Formula & Symmetry & Case & Theory & Remark & Result \\
\hline
(110) La2AsTe surface & P4/mmm & film thickness 9.4 Å & AM05 & doubtful & density of states N(E) averaged over approximately E_F ± 0.2 eV 0.336 states/eV per atom \\
(100) AuAg8 surface & I4/mmm & film thickness 12.9 Å & GAM & doubtful & density of states N(E) averaged over approximately E_F ± 0.2 eV 0.262 states/eV per atom \\
Sc2SbSe & P-6m2 & - & hybrid DFT (HSE06) & doubtful: it includes the strain energy of another functional's geometry & formation energy -1.4 eV atom⁻¹ \\
Cs2Ga2As2O & C2/m & - & DFT (PBEsol) & - & formation energy -0.9 eV atom⁻¹ \\
Cu4Al3 & R-3 & neutral Al antisite on the Cu site (next to 6 Al and 8 Cu), 28-site supercell & DFT (r2SCAN) & - & mean radial displacement of the defect's first coordination shell (positive outward) 0.003 Å; largest atomic shift in the host crystal 0.059 Å \\
HfNiRu5Zn & Amm2 & - & DFT (r2SCAN) & - & bulk modulus B 234 GPa \\
YRhAu2 & I4/mmm & - & hybrid DFT (HSE06) & - & theoretical E_g 0.0 eV \\
AgCrTiS4 & I212121 & substitutional Sb on the Ti site, substituted fraction x = 1/4 & mBEEF & - & largest on-site spin moment 3.020 Bohr magnetons \\
ScNiGa4 & P21/m & In substituting for Ga (2-fold site), 1 in 16 & r2SCAN+rVV10+SOC & doubtful: it includes the strain energy of another functional's geometry & substitution energy 0.5 eV \\
Hg3STe2 & Imm2 & - & DFT (PBEsol) & - & V/N 31 Å³ per atom \\
Mo4Cr3 & P6/mmm & neutral vacant Cr site, 28-site supercell, μ_Cr at the Cr-rich limit & DFT (LDA) & doubtful: it includes the strain energy of another functional's geometry & ΔE_f 3.1 eV \\
UCu2As2 & P-3m1 & neutral Cu vacancy, 30-atom cell, from the pure elements & rVV10 & doubtful: it includes the strain energy of another functional's geometry & ΔE_f 0.4 eV \\
Pd3Au4 & Immm & - & rev-vdW-DF2 & - & density of states N(E) averaged over approximately E_F ± 0.4 eV 0.759 states/eV per atom \\
(100) FeNi4 surface & C2/m & film thickness 3.6 Å & DFT (PBEsol) & - & density of states N(E) averaged over approximately E_F ± 0.2 eV 1.600 states/eV per atom; spin polarisation of the electronic states near the Fermi level -75.48 %; largest on-site spin moment 2.823 Bohr magnetons \\
Ta3NbSi3 & Cmcm & - & DFT (r2SCAN) & - & ρ_calc 10.72 g/cm^3; average nearest-neighbour interatomic distance 2.710 Å; a-axis length 4.787 Å; cell length b 19.47 Å; unit-cell edge length c 4.787 Å; average distance d_avg from Nb to the 10 nearest atoms 2.792 Å \\
CrPd14Te & P4/mmm & neutral Te antisite on the Pd site (site 1 of 5), 32-site supercell & hybrid DFT (HSE06) & - & density of states N(E) averaged over approximately E_F ± 0.4 eV 0.692 states/eV per atom; spin polarisation of the electronic states near the Fermi level 21.95 %; largest on-site spin moment 3.641 Bohr magnetons \\
Ti3ZnO & Cmcm & neutral vacant Ti site (site 2 of 2), 30-site supercell & DFT (r2SCAN) & - & largest atomic shift in the host crystal 0.147 Å \\
MgScRhPt & P-42m & - & PET-OMAD-S (machine-learned potential) & - & V/N 16 Å³ per atom \\
CuAu-ordered CuInS2 & - & substitutional Ru on the In site, substituted fraction x = 1/8 & DFT (r2SCAN) & - & a-axis length 3.889 Å; unit-cell edge length c 5.492 Å; mean dopant–neighbour distance over the 4 closest atoms 2.298 Å; per-atom volume change ΔV/V_0 -2.142 % \\
GaSe & - & 2D slab & DFT (r2SCAN) & - & EA 3.6 eV \\
Ga3AlTeSe3 & P3m1 & - & mBEEF & - & theoretical largest energy gap near the Fermi level 1.041 eV; theoretical electronic gap between occupied and empty levels 1.041 eV \\
Cu2HgSiS2Te2 & C2 & substitutional Pb on the Cu site, substituted fraction x = 1/8 & hybrid DFT (HSE06) & - & theoretical largest energy gap near the Fermi level 0.890 eV; theoretical electronic gap between occupied and empty levels 0.000 eV \\
(11-20) PbSnO3 surface & R-3 & film thickness 8.2 Å & DFT (LDA) & - & EA 3.8 eV \\
ZrNi4Ga & F-43m & neutral vacant Zr site, 24-site supercell & HISS & - & density of states N(E) averaged over approximately E_F ± 0.4 eV 0.490 states/eV per atom \\